First-principles data

| crystal | symmetry | case | method | remark | result |
|---|---|---|---|---|---|
| reaction 1/2 [RhCl(PF3)2]2(g) + 1/6 B2H6(g) → Rh(s) + 1/3 BCl3(g) + 2 PF3(g) + 1/2 H2(g) | - | - | ωB97M(2) with measured sublimation enthalpies | the same calculation in ωB97M-V missed its lab check | ΔH_298K for the reaction 0.61 eV |
| low quartz (silicon dioxide) | - | C(O)-Ge(Si), charge -2, C1 symmetry | HSE06 at r²SCAN's lattice | - | interatomic distance d_C–Si from the defect C, averaged over 2 adjacent Si atoms 1.766 Å |
| pristine β-Si3N4(0001) | - | O atom (in O2; bonded to O, and to N of the surface) of reacted O3 (split into O (on Si) and O2 (on N and Si)), coverage 0.67 per nm² | r²SCAN on r²SCAN+rVV10 geometries | the surface is metastable, as it has a lower form; other products may be lower | net Bader charge of the oxygen atom in the ground state -0.20 e |
| B-Ta2O5 | C2/c | interstitial W | r²SCAN | this charge state isn't settled | nearest-neighbor W-O distance (charge state +4) 1.84 Å |
| shorted MIM structure with NbN(001) plates and a (001)-oriented Pca2_1 Hf0.5Zr0.5O2 insulator | - | 8 cation planes thick, ordered alloy, rock-salt NbN strained to fit the film, abrupt single-domain model, polarization counted from cubic fluorite | LDA on r²SCAN+rVV10 geometries | the same calculation in r2SCAN+rVV10 missed its lab check; the electrode is strained by up to 6.6%; includes any change in the interface's bonding | change in electron Schottky barrier height on polarization reversal (P away from minus toward the electrode) 0.73 eV |
| bare Ru(0001) | - | reaction Hf(MeCp)2Me(OMe) → Hf(MeCp)2(OMe)* + Me* (Hf(MeCp)2Me(OMe) = methoxo(methyl)bis(methylcyclopentadienyl)hafnium) at a full inhibitor layer of (dimethylamino)trimethylsilane (bound by SiMe3(NMe2) → SiC5H14N* + ½ H2; 1.9 per nm²), 1.57 nm² cell, gas at 10 Pa | transition-state theory on optB88-vdW//r²SCAN+rVV10 | not checked against measurements; from a constrained structure, not a true saddle; the inhibitors move aside, over an unknown barrier; the top may be a constrained point on the way into the layer; with estimated vibrations | common logarithm of the forward reaction rate coefficient (per second, from the adsorbed state) at 250 °C 1.1 |
| bare Mo(110) | - | ordered monolayer of the phosphonic acid C4H11O3P (R-PO(OH)2 → RPO3* + H2, R = butyl), 3.58 molecules per nm², 1 per cell | BEEF-vdW on rev-vdW-DF2 geometries | not checked against measurements | grafting energy per molecule from the vapour onto the ungrafted surface (favourable when negative) -3.23 eV; bare-surface work function Φ_0 4.79 eV |
| aqueous cleavage of the Ge-Si bond of Ge(OSiH3)3-SiH3 (a cluster model of SiGe under its native oxide) by HF | - | 3 further explicit waters, etchant at 1 mol/L, an alternative to the lowest path found, associative path | ωB97M-V/SMD//B3LYP-D4 | this method missed its lab check; ωB97M-V's barriers for Ge and SiGe are far above those from measured etch rates | activation free energy at 25 °C (largest rise from the reactants or any earlier minimum) 200.9 kJ/mol |
| gas-phase reaction SiH2Cl2 + CH3CH(CH3)OH → SiH2ClOCH(CH3)2 + HCl | - | - | transition-state theory with Eckart tunneling on PW6B95-D3(BJ)//ωB97X-D3(BJ) | the same calculation in ωB97M-V missed its lab check on rates | log10(k_∞/cm³ molecule⁻¹ s⁻¹) at 100 °C -19.6; log10(k_∞/cm³ molecule⁻¹ s⁻¹) at 200 °C -18.7; log10(k_∞/cm³ molecule⁻¹ s⁻¹) at 300 °C -18.1; log10(k_∞/cm³ molecule⁻¹ s⁻¹) at 400 °C -17.7 |
| α-quartz germanium oxide | - | Ru(i) defect | DD-RSH-CAM | a lower state may be missing; less sure for a partly filled d or f shell; the host's gap may be too wide; this method missed its lab check | ε(+3/+2) − E_v 3.47 eV; E_c − ε(+3/+2) 5.20 eV; ε(+2/0) − E_v 5.84 eV; E_c − ε(+2/0) 2.83 eV |
| CHC(O)CO_ads on copper (111) | - | - | rev-vdW-DF2 | this method missed its lab check | E_form (ref. CH4(g), H2O(g), H2(g)) 6.28 eV |
| (001)Si/SiO2 structure (model no. 2) | - | O vacancy with added 2 F (charge 0; 0.4 Å into the amorphous SiO2 from the interface; nearest its centre are F at 1.0 Å, F at 1.4 Å and Si at 2.1 Å) in a stack | PBEsol on HSE06 geometries | atoms' shifts narrowly missed their lab check; one small model of the interface | defect-induced initial-state Si 2p CLS of a single atom at 3.6 Å from the centre of the defect 0.00 eV; defect-induced initial-state O 1s CLS of a single atom at 3.6 Å from the centre of the defect -0.03 eV; defect-induced initial-state O 1s binding-energy shift for one atom 3.8 Å from the defect center (lower-valued of 2 site types at that distance) -0.06 eV; defect-induced initial-state O 1s binding-energy shift for one atom 3.8 Å from the defect center (higher-valued of 2 site types at that distance) 0.05 eV; defect-induced initial-state Si 2p binding-energy shift for one atom 3.8 Å from the defect center (lower-valued of 2 site types at that distance) 0.00 eV; defect-induced initial-state Si 2p binding-energy shift for one atom 3.8 Å from the defect center (higher-valued of 2 site types at that distance) 0.06 eV |
| a-InGaZnO4 (low density, 5.24 g/cc) | - | O atom (bonded to 2 In and 1 Zn at 2.03 to 2.17 Å), defect-free, quenched sample 2 | HSE06 on r²SCAN geometries | such values missed their lab check; a learned potential made the glass | electric quadrupole coupling constant C_Q of the O-17 nucleus 4.39 MHz |
| wurtzite GaN | P63mc | Ag on Ga's site, charge -2, no free-carrier scattering, averaged over directions | PBEsol (partly with r²SCAN force constants) + T-matrix and Boltzmann transport | the same calculation in r2SCAN missed its lab check on dopants that give free carriers; the defect's scattering is probably a little low | lattice heat conductivity for 1 × 10¹⁷ defects per cubic centimetre at 300 K 223 W/m-K; 300 K lattice thermal conductivity at a defect density of 1E18 cm-3 214 W/m-K; phonon contribution to the thermal conductivity at 300 K with 1 × 10¹⁹ defects per cm³ 174 W/m-K; k_ph (300 K, defect conc. 1e20 cm⁻³) 88.2 W/m-K; 300 K lattice thermal conductivity at a defect density of 1E21 cm-3 31.3 W/m-K |
| a-TiO2 with an OH site density of 4.1 sites/nm² | - | reaction O-H* + Ru(tmm)(CO)3 → O-Ru(CO)3(tmm·H)* (Ru(tmm)(CO)3 = tricarbonyl(trimethylenemethane)ruthenium) at a full inhibitor layer of acetic acid (bound by AcOH + OH* → C2H3O2* + H2O; 4.1 per nm²), less one molecule per cell,, 1.46 nm² cell, gas at 10 Pa | transition-state theory on rev-vdW-DF2//r²SCAN+rVV10 | not checked against measurements; one patch of a glass that a learned potential made; with estimated vibrations | Arrhenius activation energy of the reaction from the adsorbed state at 250 °C 0.99 eV; common logarithm of the forward reaction rate coefficient (per second, from the adsorbed state) at 250 °C 2.9; log10 k_r (reverse reaction, k_r in s⁻¹) at 250 °C 1.8; log10 of the site-normalised forward rate (s⁻¹) at 250 °C, reverse step neglected -4.9 |
| an isolated pair of neutral Mo and Tc atoms | - | lowest electronic state found, spin-unrestricted | scalar-relativistic r²SCAN | - | difference between the numbers of majority- and minority-spin electrons at 0.3 Å 3; difference between the numbers of majority- and minority-spin electrons at 0.35 Å 1; difference between the numbers of majority- and minority-spin electrons at 0.45 Å 3; difference between the numbers of majority- and minority-spin electrons at 0.5 Å 3; difference between the numbers of majority- and minority-spin electrons at 0.6 Å 3; difference between the numbers of majority- and minority-spin electrons at 0.7 Å 3 |
| dissociation of adsorbed CCN to adsorbed CN and C on the Al termination of γ-TiAl(110) | - | - | RPBE//rev-vdW-DF2 | - | activation barrier relative to the adsorbed reactant 1.17 eV |
| cleavage of the Si–N bond by HF in water for the Si(CH3)(NH2)2-NHSiH3 cluster model of SiCN | - | 3 further explicit waters, etchant at 1 mol/L, associative path | r²SCAN-D4/SMD//B3LYP-D4 | this method missed its lab check | free energy of adduct intermediate IM3 with respect to the isolated reactants at 25 °C -53.8 kJ/mol; Gibbs energy change from the isolated reactants to the fourth transition state (silicon–fluorine bond formation) at 25 °C -12.9 kJ/mol; free energy ΔG of the fourth reaction intermediate referenced to infinitely separated reactants (adduct, 25 °C) -44.8 kJ/mol; G(fifth intermediate, adduct) − G(separated reactants) at 25 °C -9.0 kJ/mol; Gibbs energy of the sixth transition state relative to the separated reactants (H transfer, 25 °C) -10.0 kJ/mol; relative free energy ΔG of the adduct intermediate Int6 at 25 °C with the separated reactants taken as zero -14.8 kJ/mol |
| amorphous SiOCN with 11% H (modelled as Si40O40N18C10H14) | - | reaction Si-O + H2O → Si-OH + H-O of one molecule with one Si-O bond, at one 1.67 Å bond picked for a low product, with the attacked Si bonded to 3 O and 1 C, and the leaving O to 2 Si at an angle of 172° to the bond | PBE0-D3(BJ) on r²SCAN+rVV10 geometries | the same calculation in r2SCAN+rVV10 missed its lab check on reaction energies; the glass is a bond-switching model | ΔE_rxn (vs. free molecule + empty glass, negative = favourable) -1.18 eV |
| amorphous InGaZnO_x (In/Ga/Zn molar ratio 4/2/3) | - | In atom (bonded to 6 O at 2.02 to 2.39 Å), defect-free, quenched sample 4 | r²SCAN with semicore states | such values missed their lab check, which had only other elements; a learned potential made the glass | QCC C_Q for In-115 205 MHz |
| W single atom + V_S(top) in free-standing 1H-WS2 monolayer | - | - | rev-vdW-DF2 on r²SCAN+rVV10 geometries | not checked against measurements; from below, a trap on the path costs more to leave; assumes that the spin changes freely | permeation barrier through the sheet from the upper side, relative to the adsorption site where the atom lands 3.99 eV; through-layer migration barrier for an atom landing on the lower face, relative to its landing site 2.79 eV |
| non-crystalline silicon oxycarbide containing 9 atom % C but no H (simulation cell Si42C10O64) | - | reaction Si-C + HF → Si-F + H-C of one molecule with one Si-C bond, at one 1.98 Å bond picked for a low product, with the attacked Si bonded to 3 O and 1 C, and the leaving C to 4 Si at angles of 108°, 108° and 120° to the bond | PBE0-D3(BJ) on r²SCAN+rVV10 geometries | the same calculation in r2SCAN+rVV10 missed its lab check on reaction energies; the glass is a bond-switching model | ΔE_rxn (vs. free molecule + empty glass, negative = favourable) -2.43 eV |
| MoOI* dissociation to MoI* + O* over the hexagonal MoSi2(10-11) surface with Si termination | - | - | harmonic transition-state theory on optB88-vdW//rev-vdW-DF2 | the same calculation in rev-vdW-DF2 missed its lab check on barriers | log10 of the rate constant of the forward reaction in s⁻¹ at 200 °C 7.6; log10 of the rate constant of the forward reaction in s⁻¹ at 300 °C 8.5; log10 of the rate constant of the forward reaction in s⁻¹ at 400 °C 9.2; log10 of the reverse rate constant in s⁻¹ at 300 °C, per site at unit coverages 10.1 |
| elemental silicon | - | Tc(Si) defect, charge 0, spin 1/2, about D2d symmetry, nucleus: Si with 3 Si at 2.36 Å and 1 Tc at 2.37 Å, 2.37 Å from the atom with the most spin, mean of 4 alike | PBEsol on HSE06 geometries | another electronic state than HSE06's; not a gapped ground state in this method | net unpaired spin inside the atomic Voronoi polyhedron 0.002 electrons |
| diamond (carbon) | - | Ti(i) defect, neutral | r²SCAN + T-matrix and Boltzmann transport | this method missed its lab check | defect concentration for a 10% reduction in lattice thermal conductivity at 300 K 1.1e+18 per cm³; defect concentration for a 50% reduction in lattice thermal conductivity at 300 K 1.4e+19 per cm³ |
| amorphous InGaZnO_x (In/Ga/Zn molar ratio 2/3/1) | - | H atom (of a hydroxyl; nearest O at 1.004 and 1.64 Å; its O has Ga at 1.90 Å (which has 4 O), In at 2.12 Å (6 O)) at interstitial H (charge -1; as a hydroxyl; nearest metals Ga at 2.5 Å, In at 2.5 Å, Ga at 2.6 Å, Ga at 3.0 Å and Ga at 3.0 Å) | r²SCAN | such values missed their lab check, which had only other elements; a learned potential made the glass; it may ionize in a larger cell; metals trap two of the electrons, and in HSE06 such forms are almost never as stable as charge +1 | ²H quadrupole coupling constant C_Q 0.180 MHz; quadrupole asymmetry parameter η 0.09 |
| a free-standing (001) film of 6 cation layers cut from polar orthorhombic (Pca21) Hf0.5Zr0.5O2 | - | polar axis c, Hf and Zr in alternate planes, with 1 NH3 taken up on each face per 26 Å² cell, faces named by its polarization as cut | r²SCAN+rVV10 | not checked against measurements; the film left that phase as it relaxed, and what it became depends on the search | mean cation Bader charge Q_B in cation layer 1 from the positively polarised surface 2.58 e; mean cation Bader charge Q_B in cation layer 2 from the positively polarised surface 2.65 e; mean cation Bader charge Q_B in cation layer 3 from the positively polarised surface 2.66 e; mean cation Bader charge Q_B in cation layer 4 from the positively polarised surface 2.66 e; mean cation Bader charge Q_B in cation layer 5 from the positively polarised surface 2.65 e; mean cation Bader charge Q_B in cation layer 6 from the positively polarised surface 2.58 e |
| amorphous InGaZnO_x (In/Ga/Zn molar ratio 5/1/3) | - | Ga atom (neighbours O at 1.82, 1.83 and 1.89 Å; H at 1.72 Å; nearest metal Ga at 3.03 Å; 1.72 Å from the defect) at an O vacancy holding one H (charge +1; as H on metal; the missing O was bonded to 1 Ga and 2 Zn; nearest metals Ga at 1.9 Å, Zn at 2.0 Å, Zn at 2.3 Å, In at 3.0 Å and Ga at 3.4 Å) | r²SCAN | not checked against measurements; a learned potential made the glass; without the cell's charged background, about 0.2 eV higher per unit of positive charge; with the core hole its sign may differ | Ga 1s binding energy shift without final-state effects, relative to the Ga average in the defect-free film 0.90 eV; ΔE_B(Ga 1s, initial state) with respect to the same site in the defect-free cell 0.59 eV |
| hydroxylated hexagonal La2O3(0001) at a coverage of 10.0 OH per nm² | - | reaction O-H* + ZrCp(NMe2)3 → O-Zr(C5H5)(NMe2)2* + HNMe2 (first ligand exchange), 1.20 nm² cell | r²SCAN+rVV10 | - | ZPE correction to the activation barrier, relative to the adsorbed state -0.09 eV; ΔE_ZPE of the TS with respect to the separated reactants -0.04 eV; ZPE shift of the initial-state adsorption energy (before reaction) 0.05 eV; ZPE correction to the reaction energy, separated reactants → separated products 0.05 eV |
| thermal RhAl ALD sequence [RhCl(CO)2]2/purge/Al(CH3)2Cl/purge/H2/purge on Al/Rh-terminated RhAl(110) | - | doses: 10 Pa for 2 s then 100 Pa for 10 s then 100 Pa for 10 s, with 5 s purges | a mean-field microkinetic model on rev-vdW-DF2 (worse than guessing on published processes) | this model missed its lab check; growth from the precursor alone may be false; the model has no sink for the precursor's carbon, so any that stays limits growth; the precursor may go on decomposing, so the real window may end far lower; the film may be impure; the window has gaps; near this end, the cycles swing, perhaps falsely, and their mean is taken | ALD window start temperature (temperature scan 50 to 400 °C) 150 °C |
| unsupported (111) nanosheet comprising 3 cationic layers of orthorhombic Pca21-HfO2 | - | polar axis c, with 4 H2O taken up on each face and 1 × (H⁺ taken off on the positive face and H⁺ added on the negative face) per 45 Å² cell | PBEsol on r²SCAN+rVV10 geometries | not checked against measurements | γ_surf (mean of both faces, relative to the crystal and free H2O at 0 K) -0.42 J m-2; relative energy (references: bulk monoclinic P21/c and free H2O, 0 K) -136.9 meV per cation; ΔE_bulk of the parent phase relative to the m-phase (P21/c) 60.0 meV per cation; ΔE_ads per cell for H2O on the clean film (negative for exothermic adsorption) -9.907 eV |
| amorphous InGaZnO_x (In/Ga/Zn molar ratio 1/2/1) | - | 14 O atoms (those within 4 Å of the defect) at an O vacancy holding one H (charge +1; as H on metal; the missing O was bonded to 3 Ga; nearest metals Ga at 1.9 Å, Ga at 2.3 Å, Ga at 2.3 Å, Zn at 2.5 Å and Ga at 3.4 Å) | r²SCAN | not checked against measurements; a learned potential made the glass; without the cell's charged background, about 0.2 eV higher per unit of positive charge | mean initial-state chemical shift in O 1s binding energy with respect to the same sites in the defect-free host 0.09 eV |